* fluorite-type CoSi2, neutral interstitial N (N_{i}), 24-atom simulation cell: PBE largest shift of a host atom 0.322 Å
* RuCoSi2 (space group P4/mmm), (1 1 0) surface plane, 8.1 Å thick layer: RPBE (remark: doubtful: it includes the strain energy of another functional's geometry) surface energy 0.98 J/m²
* ZnZrO3 (space group R3c), (11-20) surface plane, 7.9 Å thick layer: LDA ionization potential 6.52 eV
* TiSiC2 (space group P3m1), In atom occupying a Ti lattice site (In_{Ti}) (site 2 of 3), 1/9 substitution: PBE (remark: doubtful: it includes the strain energy of another functional's geometry) substitution energy 3.41 eV
* In2Ga2P3As (space group R3m): HSE06 theoretical smallest direct gap 0.718 eV
* In3AlGa2Zn3O12 (space group Cm): PBE (remark: doubtful) hole mass (harmonic mean over directions) 1.252 m_e
* Ge2BiGaTe5 (space group P3m1), Br atom occupying a Te lattice site (Br_{Te}) (site 4 of 5), dopant: Br, 20%: rev-vdW-DF2 density of states within about 0.4 eV of the Fermi level 0.304 states/eV per atom
* beta-Si3N4, (0001) surface plane, 4.4 Å thick layer: PBE+D3(BJ) ionization potential 5.84 eV
* IrPtO4 (space group Cmmm), (1 0 0) surface plane, 9.7 Å thick layer: PBE work function 6.65 eV
* Pb4SnS2Se3 (space group R-3m): PBE lattice constant a 4.312 Å, lattice constant c 52.82 Å, density 7.314 g/cm³, mean distance to the nearest neighbour 3.026 Å, shortest distance between two atoms 3.011 Å
* AsFe2SbO6 (space group R3m), neutral O vacancy (2-fold site), 30-atom cell, from the pure elements: PBE defect formation energy 3.15 eV
* zinc-blende GaP (space group F-43m), (1 1 0) surface plane, 5.8 Å thick layer: HSE06@PBE theoretical band gap 1.13 eV [expt.: bulk GaP (zincblende, F-43m): band gap 2.25 eV (indirect)]
* orthorhombic tridymite (SiO2) (space group C2221), (1 1 0) surface plane, 4.4 Å thick layer: PBEsol+D3 ionization potential 8.09 eV [expt.: SiO2 (amorphous): ionisation energy 9.4 eV]
* HfZrTiN3 (space group P3m1), neutral Hf monovacancy (V_{Hf}), 24-atom simulation cell: PBEsol mean outward shift of the defect site's first shell of neighbours 0.088 Å, largest shift of a host atom 0.116 Å
* Hg3S2Se (space group I-4m2): PBEsol theoretical band gap 0.00 eV
* Mo3WS8, 2D form: PBEsol ionization potential 5.88 eV